DFT results

r²SCAN + SOC gives Na4MgTeO6 (space group C2) a spin splitting ΔE_VB of 13 meV and a conduction-band spin splitting of 0.00 meV.